Ba2ZnAs2 (Ibam, No. 72), neutral arsenic vacancy (VAs), arsenic-rich environment by r2SCAN+rVV10 -> E_f (unrelaxed) 3.56 eV
Zr4PSe5 (C2/m, No. 12), neutral selenium vacancy (VSe), Wyckoff position 4i (0.33, 0, 0.67), Se-rich limit by DFT-r2SCAN -> E_f (unrelaxed) 3.44 eV, variation of the total magnetic moment 0.0 μB
Rh3In2S2 (R-3m, No. 166), neutral sulfur vacancy (VS), sulfur-rich environment by DFT-r2SCAN -> E_f (unrelaxed) 3.11 eV, variation of the total magnetic moment 0.0 μB
ZrMnSi (Pnma, No. 62), neutral zirconium vacancy (VZr), zirconium-rich environment by DFT-r2SCAN -> E_f (unrelaxed) 4.39 eV, variation of the total magnetic moment 0.8 μB
BaGeTeO6 (P-6c2, No. 188), neutral barium vacancy (VBa), barium-rich environment by DFT-r2SCAN -> E_f (unrelaxed) 13.06 eV, variation of the total magnetic moment 2 μB
ScZrN2 (P4/mmm, No. 123), neutral scandium vacancy (VSc), scandium-rich environment by DFT-r2SCAN -> E_f (unrelaxed) 5.21 eV, variation of the total magnetic moment 0.0 μB
Ta3S2 (Aem2, No. 39), neutral tantalum vacancy (VTa), Wyckoff position 8d at (0.1, 0.11, 0.25), in the Ta-rich limit by DFT-r2SCAN -> E_f (unrelaxed) 5.13 eV, variation of the total magnetic moment 0.0 μB
Nb4Cr2Si5 (Ibam, No. 72), neutral silicon vacancy (VSi), Wyckoff 8j, x = 0.08, y = 0.57, z = 0, silicon-rich growth by DFT-r2SCAN -> E_f (unrelaxed) 2.38 eV, variation of the total magnetic moment 0.0 μB